Simulation summary

Q: What does HSE06 give for ordered Ga0.75Al0.25Sb (#6)?
A: The theoretical width of the largest electronic gap close to EF is 0.759 eV and the theoretical HOMO-LUMO gap is 0.759 eV.

Q: What does M08-SO give for ordered HgS0.25Se0.75 (#31) (remark: doubtful: the k-mesh, or the interpolation on it, may be too coarse)?
A: The theoretical width of the largest electronic gap close to EF is 2.081 eV and the theoretical HOMO-LUMO gap is 2.081 eV.

Task: estimate the HSE12 result for Ga3VO7 (R3m).
Answer: theoretical width of the largest electronic gap close to EF 5.450 eV and theoretical HOMO-LUMO gap 5.450 eV

Task: estimate the HSE06 result for P substituting for Te (P_Te) in CuHg2GaTe4 (#121) (on 1 of 16 sublattice sites).
Answer: theoretical width of the largest electronic gap close to EF 0.614 eV and theoretical HOMO-LUMO gap 0.000 eV

Task: estimate the r²SCAN+D3(BJ) result for KO2Cl (#63).
Answer: theoretical width of the largest electronic gap close to EF 2.635 eV and theoretical HOMO-LUMO gap 2.635 eV

Task: estimate the B1WC result for a neutral vacant N site (Vac_N) (site 4 of 4) in ordered Si0.5Ge1.5N2O (#1) (30-site supercell).
Answer: theoretical width of the largest electronic gap close to EF 1.724 eV, theoretical HOMO-LUMO gap 1.454 eV, cell spin magnetic moment 1 μB and maximum site-projected spin moment 0.244 μB

Task: estimate the HLE16 result for neutral interstitial H (H_i) in Sc6InN7 (#148) (28-site supercell).
Answer: theoretical width of the largest electronic gap close to EF 1.030 eV and theoretical HOMO-LUMO gap 0.000 eV

Task: estimate the r2SCAN result for Al substituting for Cd (site 2 of 3) in Cd3ZnSe2Te2 (Pm) (1 in 12).
Answer: theoretical width of the largest electronic gap close to EF 0.871 eV and theoretical HOMO-LUMO gap 0.000 eV

Task: estimate the GW (G0W0@r²SCAN) result for Ca substituting for Zn (Ca_Zn) in chalcopyrite-type ZnSiP2 (on 1 of 8 sublattice sites).
Answer: theoretical width of the largest electronic gap close to EF 1.920 eV and theoretical HOMO-LUMO gap 1.920 eV
Experimentally, undoped ZnSiP2 (I-42d) has a band gap of 2.13 eV (77 K, pseudodirect or indirect, weak, E perpendicular to c, possibly defect-related, absorption).

Task: estimate the r²SCAN0 result for Ga substituting for In (Ga_In) in YCu4In (#216) (on 1 of 4 sublattice sites).
Answer: theoretical width of the largest electronic gap close to EF 0.624 eV and theoretical HOMO-LUMO gap 0.624 eV

Task: estimate the PBEsol result for Sr substituting for Rb (Sr_Rb) in RbAuC2 (#123) (on 1 of 8 sublattice sites).
Answer: theoretical width of the largest electronic gap close to EF 1.738 eV and theoretical HOMO-LUMO gap 0.000 eV

Task: estimate the MS-B86bl result for Ni substituting for B (Ni_B) (next to 1 As and 3 P) in B7P2As3Sb2 (#160) (on 1 of 28 sublattice sites) (remark: doubtful: the moment doesn't fit the electron count, so bands are partly filled on this k-mesh).
Answer: theoretical width of the largest electronic gap close to EF 0.270 eV and theoretical HOMO-LUMO gap 0.000 eV